Crystal, Symmetry, Functional, E_form [eV/atom]
AuZn15, P-6m2, r2SCAN, 0.0
Sc2N, R-3m, r2SCAN, -1.4
SrIrPdGaSn, P4/nmm, r2SCAN, -0.7
Hf4TiZn, P4/mmm, r2SCAN, -0.1
CsRbSiS3, C2/m, r²SCAN+rVV10, -1.3
BaMnO2Br, Cmcm, r²SCAN+U, -2.5
C22H14F2, P-1, r²SCAN+rVV10, -0.1
Pt6Si5, P21/m, r2SCAN, -0.7